{"compound": "Cl-terminated Si(100)-(2×1) (one Cl per dimer atom)", "system": "one impact of a neutral 50 eV Ar atom, incident along the normal, on a line that passes 0.51 Å from Cl 1.9 Å above the top and 0.27 Å from Si at the top, slab at 0 K", "method": "r²SCAN+rVV10 on r²SCAN geometries", "remark": "not checked against measurements; one trajectory, not a mean", "lasting energy change (of the relaxed slab and whatever left it, at rest, over the untouched slab and the free projectile) [eV]": 6.34}